Computed values

Within PBEsol, ordered Na₀.₂₅Li₀.₇₅O in P1̄, no. 2 (P1̄ atomic arrangement with 56% mixed pairs) is found to have an effective mass of electrons of 1.08 m_e.

K₂Sb₂TeSe₃ in P1, no. 1 (fixed Rb₂Sb₂TeSe₃ cell) was studied in HLE17, where its effective mass of electrons equals 0.66 m_e.

Within r2SCAN, tetrarooseveltite (bismuth orthoarsenate) is found to have an effective mass of electrons of 0.57 m_e.

Within MS0, In₇P₄As₃ in R3m, no. 160 (R3m atomic arrangement with 29% mixed pairs) is found to have an effective mass of electrons of 0.03 m_e.

Sc₂Se₂Te in Immm, no. 71 (+0.5% (001) biaxial strain) was studied in LDA (remark: doubtful: the gap is so narrow that the bands may be inverted), where its effective mass of electrons equals 0.38 m_e.

MgSr₄Te₅ in I4/mmm, no. 139 was studied in PBEsol, where its effective mass of electrons equals 0.35 m_e.

Within r2SCAN, RhLaH₆ in R3̄m, no. 166 is found to have an effective mass of electrons of 0.59 m_e.

MnCsFrF₅ in Pmmm, no. 47 (fixed FrRbMnF₅ cell) was studied in r2SCAN+rVV10 (remark: doubtful), where its effective mass of electrons equals 7.01 m_e.

tungsten(IV) telluride in P6̄m2, no. 187 (-0.5% (0001) biaxial strain) was studied in TASK, where its effective mass of electrons equals 0.45 m_e.

Li3VO4 in P2/c was studied in PBEsol, where its effective mass of electrons equals 3.26 m_e.

Within TASK, Mg₂BaP₂O₈ in P3̄, no. 147 (-2% (0001) biaxial strain) is found to have an effective mass of electrons of 0.55 m_e.

Within r2SCAN, Rb₂Sb₂SSe₃ in P1, no. 1 is found to have an effective mass of electrons of 0.53 m_e.